Formula  Symmetry  Theory  Calculated energy gap [eV]
Fr2LaInCl6  Fm-3m  r2SCAN+rVV10  3.15
Cs3LuAs2  Ibam  DFT-HSE06  1.29